[r²SCAN+U] rhombohedral AlCrO3 [No. 148]: Al-projected mean phonon frequency = 421 cm-1, Cr-projected mean phonon frequency = 329 cm-1, O-projected mean phonon frequency = 521 cm-1
[r2SCAN meta-GGA] SrAg2GeSe2S2 [C2]: Ag-projected mean phonon frequency = 73 cm-1, Sr-projected mean phonon frequency = 82 cm-1, Ge-projected mean phonon frequency = 206 cm-1, Se-projected mean phonon frequency = 137 cm-1, S-projected mean phonon frequency = 225 cm-1
[r²SCAN+rVV10] orthorhombic Ba2TiS4 [No. 62]: Ba-projected mean phonon frequency = 77 cm-1, Ti-projected mean phonon frequency = 305 cm-1, S-projected mean phonon frequency = 205 cm-1
[r²SCAN+rVV10] tetradymite-type Bi2Te2Se: Bi-projected mean phonon frequency = 72 cm-1, Te-projected mean phonon frequency = 96 cm-1, Se-projected mean phonon frequency = 110 cm-1